Computed values

With WC, we obtain for AlN (No. 194) (at 1.5 GPa) a harmonic average of the effective mass of holes over crystal directions of 1.795 m0. Calculations on Pb3HgSeTe3 (R3m) with revTPSS yield a harmonic average of the effective mass of holes over crystal directions of 0.207 m0. With PBE+D3(BJ), we obtain for NaH4BO4 (P21/c) a harmonic average of the effective mass of holes over crystal directions of 6.293 m0. With optB88-vdW, we obtain for AlB3N3P (No. 44) a harmonic average of the effective mass of holes over crystal directions of 0.572 m0. Calculations on In2GaAlO6 (Cm) with DFT-PBEsol (remark: doubtful) yield a harmonic average of the effective mass of holes over crystal directions of 0.776 m0. Calculations on Zn2InAl3O8 (Cm) (-1.5% biaxial strain in the (100) plane) with DFT-PBE (remark: doubtful) yield a harmonic average of the effective mass of holes over crystal directions of 1.984 m0. Calculations on Li4TeO5 (No. 2) with DFT-PBEsol yield a harmonic average of the effective mass of holes over crystal directions of 2.323 m0. Calculations on ordered ScGa0.5Al0.5O3 (No. 146) with DFT (LDA) (remark: doubtful) yield a harmonic average of the effective mass of holes over crystal directions of 1.944 m0. Calculations on ordered W0.25Mo0.75S2 (No. 187) (-1% biaxial strain in the (0001) plane) with DFT-PBE yield a harmonic average of the effective mass of holes over crystal directions of 0.738 m0. Calculations on CsAuAgCl3 (No. 40) with DFT-PBE (remark: doubtful) yield a harmonic average of the effective mass of holes over crystal directions of 3.336 m0. Calculations on CdZn3S2Se2 (Cmm2) with DFT-PBE yield a harmonic average of the effective mass of holes over crystal directions of 0.279 m0. With DFT-PBE, we obtain for NaHZnP2O7 (No. 2) (+1.5% uniaxial strain along [100]) (remark: doubtful) a harmonic average of the effective mass of holes over crystal directions of 4.301 m0. With mBJ, we obtain for rhombohedral YOF a harmonic average of the effective mass of holes over crystal directions of 2.886 m0. With TPSS, we obtain for SnAsBr (No. 156) (remark: doubtful) a harmonic average of the effective mass of holes over crystal directions of 0.252 m0. With rSCAN, we obtain for CaBrCl (No. 10) (+2.4% biaxial strain in the (001) plane, other dimensions held) a harmonic average of the effective mass of holes over crystal directions of 2.179 m0. With DFT-PBEsol, we obtain for LuScSi2O7 (No. 5) (+2.4% biaxial strain in the (100) plane) (remark: doubtful) a harmonic average of the effective mass of holes over crystal directions of 3.043 m0.